First-principles data

monoclinic CrSbS3 [P2_1/m, monoclinic], Sb-121 Moessbauer spectrometry by r²SCAN+rVV10 → Sb Mössbauer isomer shift with respect to InSb -5.94 mm/s, quadrupole coupling eQV_zz at the Sb site 6.07 mm/s, electric field gradient V_zz at Sb -13.8 ×10²¹ V/m², Sb quadrupolar asymmetry parameter η_Q 0.34
tetragonal Cu10Zn2Sb4S13 [I-42m, tetragonal], Sb-121 Moessbauer spectrometry by DFT-r2SCAN → Sb Mössbauer isomer shift with respect to InSb -2.88 mm/s, quadrupole coupling eQV_zz at the Sb site 11.46 mm/s, electric field gradient V_zz at Sb -26.1 ×10²¹ V/m², Sb quadrupolar asymmetry parameter η_Q 0.37
trigonal Sn2Sb2Te5 [P-3m1, trigonal], Sb-121 Moessbauer spectrometry by r²SCAN+rVV10 → Sb Mössbauer isomer shift with respect to InSb -5.86 mm/s, quadrupole coupling eQV_zz at the Sb site -0.56 mm/s, electric field gradient V_zz at Sb 1.27 ×10²¹ V/m², Sb quadrupolar asymmetry parameter η_Q 0.00
Rb4IrSbCl12 [P4/mmm], 121Sb Mössbauer spectrum by r²SCAN+rVV10 → Sb Mössbauer isomer shift with respect to InSb 1.67 mm/s, quadrupole coupling eQV_zz at the Sb site -0.36 mm/s, electric field gradient V_zz at Sb 0.82 ×10²¹ V/m², Sb quadrupolar asymmetry parameter η_Q 0.00
trigonal Ti4CSb2N [P-3m1, trigonal], Sb-121 Moessbauer spectrometry by DFT-r2SCAN → Sb Mössbauer isomer shift with respect to InSb 0.13 mm/s, quadrupole coupling eQV_zz at the Sb site 10.31 mm/s, electric field gradient V_zz at Sb -23.5 ×10²¹ V/m², Sb quadrupolar asymmetry parameter η_Q 0.00
hexagonal Y4AuC2Sb [P-6m2, hexagonal], Sb-121 Moessbauer spectrometry by DFT-r2SCAN → Sb Mössbauer isomer shift with respect to InSb -0.34 mm/s, quadrupole coupling eQV_zz at the Sb site 13.99 mm/s, electric field gradient V_zz at Sb -31.9 ×10²¹ V/m², Sb quadrupolar asymmetry parameter η_Q 0.00
AgSbTe2 [R-3m], 121Sb Mössbauer spectrum by r²SCAN+rVV10 → Sb Mössbauer isomer shift with respect to InSb -5.97 mm/s, quadrupole coupling eQV_zz at the Sb site 0.07 mm/s, electric field gradient V_zz at Sb -0.152 ×10²¹ V/m², Sb quadrupolar asymmetry parameter η_Q 0.00
rhombohedral BaPd4CuSb2 [R-3m, rhombohedral], Sb-121 Moessbauer spectrometry by DFT-r2SCAN → Sb Mössbauer isomer shift with respect to InSb 1.56 mm/s, quadrupole coupling eQV_zz at the Sb site 1.28 mm/s, electric field gradient V_zz at Sb -2.92 ×10²¹ V/m², Sb quadrupolar asymmetry parameter η_Q 0.00
orthorhombic Ba2ZnSbS5 [Cmc2_1, orthorhombic], Sb-121 Moessbauer spectrometry by r²SCAN+rVV10 → Sb Mössbauer isomer shift with respect to InSb -3.74 mm/s, quadrupole coupling eQV_zz at the Sb site 4.43 mm/s, electric field gradient V_zz at Sb -10.1 ×10²¹ V/m², Sb quadrupolar asymmetry parameter η_Q 0.16
hexagonal PrPdSb [P6_3/mmc, hexagonal], Sb-121 Moessbauer spectrometry by DFT-r2SCAN → Sb Mössbauer isomer shift with respect to InSb 2.12 mm/s, quadrupole coupling eQV_zz at the Sb site 3.46 mm/s, electric field gradient V_zz at Sb -7.88 ×10²¹ V/m², Sb quadrupolar asymmetry parameter η_Q 0.00
monoclinic KTl2SbF6 [P2_1/c, monoclinic], Sb-121 Moessbauer spectrometry by DFT-r2SCAN → Sb Mössbauer isomer shift with respect to InSb -12.43 mm/s, quadrupole coupling eQV_zz at the Sb site 0.97 mm/s, electric field gradient V_zz at Sb -2.22 ×10²¹ V/m², Sb quadrupolar asymmetry parameter η_Q 0.43
monoclinic Na3ScSb2Se6 [C2/m, monoclinic], Sb-121 Moessbauer spectrometry by r²SCAN+rVV10 → Sb Mössbauer isomer shift with respect to InSb -8.27 mm/s, quadrupole coupling eQV_zz at the Sb site 0.15 mm/s, electric field gradient V_zz at Sb -0.33 ×10²¹ V/m², Sb quadrupolar asymmetry parameter η_Q 0.65